Calculated properties

When Ge on Al's site at the Sb core of the 30° Shockley partial in AlSb in F-43m (Burgers vector 1/6⟨112⟩, line along ⟨110⟩, glide plane (111), core structure: glide set, with its core atoms paired along the line, one defect per 17.5 Å of line) is calculated with r2SCAN, the nearest-neighbor distance of Ge at the dislocation core, charge state -1 is 2.61 angstrom, the Löwdin charge on Ge at the dislocation core in charge state -1 is -0.04 e, the core-centre distance of the minimum-energy site, charge -1 is 3.6 angstrom and the excess Voronoi volume of its most stable site in the clean dislocation core, for charge state -1 is 0.1 %. We ran r2SCAN on amorphous silicon oxycarbide with 9% C and without H, containing one interstitial Ge atom (defect charge 0, energetically preferred site of each cell, arithmetic mean over cells) (remark: this method missed its lab check; the glass is a bond-switching model) and found that its distance from Ge to its nearest neighbor is 1.89 angstrom.